Computed values

We ran DFT-LDA on the (111) surface plane of diamond (carbon) (film thickness: 10.3 Å, termination: H) and found that its IP is 3.83 eV.

When the (001) α-cristobalite-like carbon dioxide surface (thickness t = 9.9 Å) is calculated with HSE03, the IP is 10.42 eV.

When the (11-20) lonsdaleite elemental silicon surface (film thickness: 3.8 Å, termination: H) is calculated with GGA-PBEsol, the IP is 5.64 eV.

When the (11-20) trigonal InGaPSb surface (P3m1, trigonal) (thickness t = 8.4 Å) is calculated with DFT-LDA, the IP is 5.19 eV.

When an atomically thin sheet of CdCl2-type manganese dichloride (3 monolayers) is calculated with HSEsol (remark: not the ground state), the IP is 7.77 eV.

When an atomically thin sheet of rhombohedral cadmium dichloride (CdCl₂) (R-3m, rhombohedral) (2 monolayers) is calculated with PBE0@PBE, the IP is 9.34 eV.

When the (0001) surface of beta-Ge3N4 (P63/m) (6.2 Å film) is calculated with HSE06@PBE, the IP is 7.04 eV.

When the (010) orthorhombic In₃P₂As surface (Imm2, orthorhombic) (thickness t = 12.6 Å) is calculated with DFT-LDA, the IP is 5.22 eV.